Simulation summary

hydroxylated α-cristobalite SiO2(101) (single silanols, 4.9 OH/nm²), reaction O-H* + SiH3(NMe2) → O-SiH3* + HNMe2 (first ligand exchange), simulation cell of area 1.63 nm²
functional: r²SCAN+rVV10
remark: this method missed its lab check on barriers
activation barrier (from the adsorbed state): 0.31 eV
transition-state energy (relative to the separated reactants): -0.42 eV
reverse barrier (from the adsorbed products): 0.94 eV
overall barrier (largest rise from any state to a later one, desorption included): 0.78 eV

a-InGaZnO4 cooled at a rate of 3 × 10¹² K/s, O atom (bonded to 1 In, 2 Ga and 1 Zn; 3.68 Å from the defect) at interstitial H (charge +1; as a hydroxyl; nearest metals In at 2.6 Å, Zn at 2.6 Å, In at 2.6 Å, Ga at 2.7 Å and Zn at 2.9 Å)
functional: r2SCAN
remark: such values missed their lab check; a learned potential made the glass; includes a lasting rearrangement of the glass; the sign means little, as η is near 1
quadrupole coupling C_Q of ¹⁷O: -2.84 MHz
field-gradient asymmetry η: 0.94